Computed values

Pb₄SnSe₃Te₂(112̄0) surface in R3m, No. 160 (8.9 Å thick) was studied in DFT-PBE, where its surface energy per unit area equals 0.21 J m⁻².
Within DFT-PBEsol, Ti₂NbCN₂(101̄0) surface in P3̄m1, No. 164 (10.6 Å thick) (remark: doubtful: it includes the strain energy of another functional's geometry) is found to have a surface energy per unit area of 2.88 J m⁻².
Within DFT-PBE, ordered Mg₀.₆Zn₀.₄O(010) surface in Immm, No. 71 (6.4 Å thick) is found to have a surface energy per unit area of 0.76 J m⁻².
Within DFT-PBE, the (010) surface of Au2O3 in Fdd2 (12.8 Å film) (remark: doubtful: it includes the strain energy of another functional's geometry) is found to have a surface energy per unit area of 1.34 J m⁻².